We ran r2SCAN+rVV10 on a free-standing (-111) film of 5 cation layers cut from monoclinic (P21/c) ZrO2 (with 3 HCl taken up on each face per 44 Å² cell) (remark: not checked against measurements) and found that its percent change in the distance between cation planes 1 and 2 with respect to the bulk (counting inward from each surface and averaging the two) is 0.3 % and its percent change in the distance between cation planes 2 and 3 with respect to the bulk (counting inward from each surface and averaging the two) is 0.5 %.

We ran RPBE on AsGaIn≡As• near Al2O3 on As-terminated In0.5Ga0.5As(001) (1.4 Å into the In0.5Ga0.5As from interface 2, the lower As-terminated (001) face of In0.5Ga0.5As against Al2O3, total charge 0, reaction: As• + H2 → As-H + H) (remark: one path at one site in one model; the released atom ends up bonded, not free; the end was held apart, and is no minimum; not checked against measurements) and found that its E_FS relative to neutral DB + H2(g) is 1.03 eV.

When a vacancy of Si next to interstitial F in diamond cubic Si (space group Fd-3m) (net spin 0 μB at charge +1 and 1 μB at charge 0) is calculated with HISS, the mass-weighted lattice relaxation ΔQ between the +1 and 0 charge states is 6.08 amu^½ Å and the largest shift in atomic position between the relaxed +1 and 0 charge states is 0.69 Å.

When the Σ61 (954)[-111] symmetric tilt grain boundary in bcc Mo is calculated with RPBE (remark: not checked against measurements), the interfacial work of separation is 4.24 J/m^2.